[PBEsol] L12 MnPt3: crystallographic density D_x = 18.31 g/cm³, average nearest-neighbor distance = 2.738 Å, a = 3.872 Å, mean Pt-site bond distance (CN = 12) = 2.738 Å; vs measured: a = 3.9 Å (cP4)
[PBEsol] tetragonal SrCaHfIrO6 in No. 82, +0.75% uniaxial deformation along [100]: lattice constant c = 8.034 Å, crystallographic density D_x = 7.912 g/cm³, average nearest-neighbor distance = 2.101 Å, min. O–1NN distance = 1.988 Å, maximum distance from O to its first-shell neighbors = 2.047 Å, average transverse strain = -0.241 %
[PET-MAD-S 1.6 (machine-learned potential)] trigonal Cd6S5Se in No. 156: isotropic shear modulus μ (Hill approximation) = 14.81 GPa, Young's modulus (Voigt–Reuss–Hill average) = 40.98 GPa, C11 = 80.27 GPa, C12 = 52.17 GPa, C13 = 43.59 GPa, C33 = 88.62 GPa
[PET-OMat-S (machine-learned potential)] hexagonal Ti2NBr in No. 187: ΔE_f = -0.9 eV atom⁻¹